DFT results

Calculations on TiWRuCo3 (R3m) with GGA-PBEsol yield an atomic volume of 12.4 Å3/atom.
Calculations on VRh (Cmmm) (-1.5% uniaxial strain along [010]) with revTPSS yield a computed E_gap of 0.00 eV.
Calculations on OSSb (I4/mmm) with HSE (remark: doubtful) yield a computed E_gap of 0.37 eV.
With r²SCAN, we obtain for InMgRhZr (F-43m) an elastic constant C44 of 83.55 GPa, a Poisson's ratio (Voigt–Reuss–Hill average) of 0.324, a polycrystalline longitudinal sound velocity of 4.969 km/s, a polycrystalline transverse sound velocity of 2.536 km/s and a Debye temperature from elastic wave velocities of 323.1 K.
Calculations on BaO3Rh (P6_3/mmc) with GGA-PBEsol yield an atomic volume of 13.9 Å3/atom.
Calculations on Co5Ni3 (Cmmm) (+0.75% uniaxial strain along [100]) with r²SCAN yield a net magnetization of 1.40 μB per atom.
Calculations on AgAl4Cu2 (R-3m) (at a pressure of 6 GPa) with DFT-LDA yield a computed E_gap of 0.00 eV.
With r²SCAN, we obtain for Al2MnO6Sn (R3) an E_form of -2.54 eV per atom.
Calculations on BaGeO6Os (P312) (shear strain of +1.2% between the [1-100] and [11-20] directions) with HSE yield a computed minimum vertical band gap of 1.574 eV, an E(ε) − E(0) of 0.396 meV/atom and a shear stress of 0.726 GPa.
Calculations on NaHCl2 (Pnnm) (+1.5% uniaxial strain along [010]) with GW (G0W0 from PBEsol) yield a computed E_gap of 8.26 eV.
With MEAM (force field), we obtain for L10 FeNi (P4/mmm) (+1.5% [110] uniaxial strain) a lowest zone-centre optic mode frequency (negative when imaginary) of 155.2 cm^-1.
Calculations on C16H10HgN4S4 (C2) with MACE-MPA-0+D3(BJ) (machine-learned potential) yield an E_form of -0.02 eV per atom.
Calculations on Fe2Co (P-3m1) (+2.4% biaxial strain in the (0001) plane, other dimensions held) with GGA-PBEsol yield an electronic DOS in a window of about ±0.2 eV centered on the Fermi energy of 0.651 states/eV per atom, an average band velocity magnitude at EF of 4.149 10⁵ m/s, an electron spin polarization in an energy window around EF of -49.48 %, a maximum local spin moment of 2.562 Bohr magnetons, a MCA energy (positive for easy-axis anisotropy) of 0.054 meV/atom and a uniaxial magnetocrystalline anisotropy constant Ku (positive for easy axis) of 0.748 MJ/m³.
Calculations on Au4Cu3Pt (Pmmm) with EAM (force field) yield a lowest zone-centre optic mode frequency (negative when imaginary) of 65.99 cm^-1.
With HSE, we obtain for Mg5Lu (P4/mmm) (remark: doubtful: it includes the strain energy of another functional's geometry) an E_form of -0.03 eV per atom.
Calculations on AuCu3La4Rh2 (Cm) (under biaxial strain of +1% in the (001) plane) with vdW-DF-C09 yield an electronic DOS in a window of about ±0.2 eV centered on the Fermi energy of 0.629 states/eV per atom.